{"compound": "Rb2NbSeCl5", "space_group": "I4mm", "method": "vdW-DF3-opt1", "volume [Å³ per atom]": 27.3}